ordered In0.5Al0.5Cl2 (No. 62), (1 0 0) face, outermost layer Cl, subsurface AlCl2 and In, from the bulk band edges; r²SCAN+rVV10; electron affinity 3.05 eV
Ag2InGaSe4 (I-4), (101) surface, ending in Se over Ga, Se and In, from the bulk band edges; r²SCAN+rVV10; electron affinity 5.11 eV
Sr5CaSe6 (No. 12), (1 3 1) face, outermost layer Sr5CaSe6, subsurface Sr5CaSe6, from the bulk band edges; HSE06; electron affinity 2.02 eV
cubic CaTiO3, (2 1 0) face, outermost layer half a plane of CaO, subsurface TiO2, from the bulk band edges; r²SCAN; electron affinity 3.84 eV
W3MoSe4S4 (No. 187), (0001) face, outermost layer Se, subsurface Mo, from the bulk band edges; HSE06; electron affinity 4.16 eV
Sr2Cu2CoO2S2 (I4/mmm), (101) surface, ending in CoO over S, from the bulk band edges; r²SCAN; electron affinity 3.31 eV
Cu2ZnSiTe2Se2 (No. 42), (1 1 1) face, outermost layer half a plane of Zn, subsurface Se, from the bulk band edges; HSE06; electron affinity 4.56 eV
tetragonal Mg2CoH5, (1 0 0) face, outermost layer 2 H, subsurface Mg2CoH, from the bulk band edges; r²SCAN; electron affinity 3.50 eV
MgSe2 (Pnnm), (001) surface, ending in half a plane of MgSe2 over MgSe2, from the bulk band edges; r²SCAN; electron affinity 4.01 eV
Ca2Sn3O8 (No. 12), (0 0 1) face, outermost layer Ca, subsurface 2 O, from the bulk band edges; r²SCAN; electron affinity 2.65 eV
Cu2Ga2TeSe3 (C2), (001) surface, ending in Cu over Te, from the bulk band edges; HSE06; electron affinity 4.06 eV
GeSe2 (No. 72), (0 1 0) face, outermost layer Se, subsurface Ge, from the bulk band edges; r²SCAN+rVV10; electron affinity 4.87 eV
Li3TiF6 (No. 15), (0 1 0) face, outermost layer 3 Li, subsurface Li6F12, from the bulk band edges; r²SCAN+U; electron affinity 2.35 eV
Cu2HgSiSe4 (No. 121), (1 0 1) face, outermost layer half a plane of Hg, subsurface Se, from the bulk band edges; HSE06; electron affinity 4.38 eV
Ca2ScTaN4 (No. 10), (3 1 -1) face, outermost layer Ca2ScTaN4, subsurface Ca2ScTaN4, from the bulk band edges; HSE06; electron affinity 2.48 eV
LiPdGaF6 (P-31c), (10-10) surface, ending in LiF2 (out of LiGaF4) over GaF2 (out of LiGaF4) and Pd2F4, from the bulk band edges; r²SCAN; electron affinity 5.50 eV
BaCu3O4 (No. 65), (0 0 1) face, outermost layer half a plane of Ba, subsurface Cu3O4, from the bulk band edges; r²SCAN; electron affinity 1.46 eV
Ag2ZnGeTe4 (No. 82), (1 1 2) face, outermost layer half a plane of Te, subsurface Ag2ZnGe, from the bulk band edges; HSE06; electron affinity 5.21 eV
Ca2Ta2O7 (No. 12), (0 1 0) face, outermost layer Ca, subsurface 2 O, from the bulk band edges; r²SCAN; electron affinity 1.09 eV
KY2CuS4 (No. 63), (0 0 1) face, outermost layer S, subsurface Y, from the bulk band edges; r²SCAN; electron affinity 3.92 eV
Ba2InRuO6 (No. 164), (10-10) face, outermost layer BaO (out of Ba2InRuO), subsurface 2 O, BaInRu (out of Ba2InRuO) and O, from the bulk band edges; HSE06; electron affinity 2.15 eV
Sr4BiSbO (I4mm), (110) surface, ending in half a plane of Sr over Sr2BiSbO, from the bulk band edges; r²SCAN+rVV10; electron affinity 1.21 eV
Sr2Fe3O3Se2 (No. 55), (1 1 0) face, outermost layer half a plane of Fe, subsurface Se, from the bulk band edges; HSE06; electron affinity 2.06 eV
Hf2N2S (P-3m1), (01-11) surface, ending in N over Hf, from the bulk band edges; HSE06; electron affinity 3.83 eV